DFT results

| compound | symmetry | case | theory | result |
|---|---|---|---|---|
| tetragonal Ti2Ga2SnGe | No. 99 | -1% uniaxial strain along [110] | DFT-PBEsol | DOS near E_F (about ±0.2 eV) 0.629 states/eV per atom; strain energy 0.877 meV/atom; uniaxial stress σ (positive in tension) -1.720 GPa |
| alpha-SeBr | - | at 6 GPa | DFT (LDA) | direction-averaged hole mass m_h (harmonic mean) 0.487 m_0 |